Computed values

r²SCAN+rVV10 gives CsCe2Te6 in Amm2 a net spin moment μ_S from a spin-orbit calculation of 0.87 μB per formula unit.
r²SCAN shifted to the HSE06 gap gives NaAg5Cl6 in C2/m a direct absorption edge (α = 1 μm⁻¹) of 4.35 eV, a calculated absorption onset energy minus bandgap of 1.58 eV, a direct absorption edge (α = 10 μm⁻¹) of 4.77 eV, a direct absorption coefficient at 589 nm of 0.00 per μm and a photovoltaic efficiency limit of a 0.5 μm film from direct optical transitions of 0.2 %.
r2SCAN predicts that GaAg2 in Cmc21 has a ΔH_f of 0.0 eV per atom.
r²SCAN+U gives FeNiGdBaO5 in P4mm a magnetic moment of 0.0 μB per atom.
r2SCAN gives CuNi12Mn3 in P4/mmm a μ_Cu of 0.06 Bohr magnetons.
r²SCAN+rVV10 shifted to the HSE06 gap predicts that K3YPu2Te6 in C2/m has a calculated absorption onset energy minus bandgap of 0.17 eV, a direct absorption edge (α = 10 μm⁻¹) of 3.09 eV, a direct absorption coefficient at 589 nm of 0.00 per μm and a photovoltaic efficiency limit of a 0.5 μm film from direct optical transitions of 16.1 %.
r2SCAN gives PON in Cc an avg. Bader charge (P) of 3.80 e, an avg. Bader charge (O) of -1.60 e and an avg. Bader charge (N) of -2.20 e.
r²SCAN+rVV10 gives Sn3SrSe4 in Cmmm a number of 5s electrons per tin atom in filled states of 1.9, a DOS-weighted average of E − E_F over occupied Sn 5s states of -6.41 eV, a number of 5p electrons per tin atom in filled states of 1.7, a number of 4p electrons per selenium atom in filled states of 4.7 and a DOS-weighted average of E − E_F over occupied Se 4p states of -3.35 eV.